Calculated properties

Task: estimate the PBE0+SOC result for Mg₂PbSe₂S (C2/m).
Answer: mixing energy relative to Mg₂PbS₃ and Mg₂PbSe₃ in the P3̄m1 structure 2.338 meV atom⁻¹